{"formula": "wurtzite InSb", "case": "+1.5% [1-100] uniaxial strain, lateral dimensions fixed", "xc": "DFT-PBEsol", "E_strained − E_unstrained [meV atom⁻¹]": 1.632, "σ (uniaxial, tension positive) [GPa]": 1.031}
{"formula": "SnGe", "sg": "P3m1", "case": "-3.6% uniaxial strain along [0001]", "xc": "DFT-PBEsol", "remark": "doubtful", "E_strained − E_unstrained [meV atom⁻¹]": 11.27}
{"formula": "In5GaSe6", "case": "atomically thin sheet, ε_biax = +1.2% in plane", "xc": "DFT-PBE", "E_strained − E_unstrained [meV atom⁻¹]": 1.586, "average in-plane stress (tensile positive) [N/m]": 0.768}
{"formula": "InGa2AlO6", "sg": "Cm", "case": "-0.75% biaxial strain in the (010) plane", "xc": "SevenNet-l3i5 (machine-learned potential)", "E_strained − E_unstrained [meV atom⁻¹]": 1.210, "avg. in-plane stress (+ = tension) [GPa]": -2.244}
{"formula": "YSc2InN4", "sg": "I-4m2", "case": "-3% uniaxial strain along [001], other dimensions held", "xc": "DFT-PBEsol", "E_strained − E_unstrained [meV atom⁻¹]": 13.86, "σ (uniaxial, tension positive) [GPa]": -12.44}
{"formula": "Ta3PtSi4", "sg": "Pm, no. 6", "case": "-1% (001) biaxial strain", "xc": "MACE-MPA-0 (machine-learned potential)", "remark": "doubtful: it relaxed to a cell whose proportions differ from the given one's by over 8%", "E_strained − E_unstrained [meV atom⁻¹]": 1.462, "avg. in-plane stress (+ = tension) [GPa]": -1.605}
{"formula": "AlIn2GaO6", "sg": "R3, no. 146", "case": "-4.5% (0001) biaxial strain", "xc": "PBE+D3(BJ)", "E_strained − E_unstrained [meV atom⁻¹]": 59.06, "avg. in-plane stress (+ = tension) [GPa]": -19.40}
{"formula": "Co5Cu", "sg": "P-62m", "case": "+3.6% uniaxial strain along [1-100], other dimensions held", "xc": "MEAM (force field)", "E_strained − E_unstrained [meV atom⁻¹]": 11.63, "σ (uniaxial, tension positive) [GPa]": 5.710}
{"formula": "SrPbCl4", "sg": "R-3m, no. 166", "case": "+4.5% uniaxial strain parallel to [11-20]", "xc": "PET-MAD-S 1.6 (machine-learned potential)", "E_strained − E_unstrained [meV atom⁻¹]": 5.253, "σ (uniaxial, tension positive) [GPa]": 1.318}
{"formula": "Pb2TiTaO6", "sg": "P4/mmm, no. 123", "case": "+1.6% [110] uniaxial strain, lateral dimensions fixed", "xc": "MACE-MPA-0 (machine-learned potential)", "E_strained − E_unstrained [meV atom⁻¹]": 2.720, "σ (uniaxial, tension positive) [GPa]": 4.059}
{"formula": "TiNbN2", "sg": "P4/mmm", "case": "+1.6% uniaxial strain along [001], other dimensions held", "xc": "SCAN", "E_strained − E_unstrained [meV atom⁻¹]": 4.622, "σ (uniaxial, tension positive) [GPa]": 8.961}
{"formula": "6H-ZnS", "sg": "P63mc, no. 186", "case": "+1.6% (0001) biaxial strain", "xc": "Stillinger-Weber (force field)", "E_strained − E_unstrained [meV atom⁻¹]": 2.895, "avg. in-plane stress (+ = tension) [GPa]": 1.471}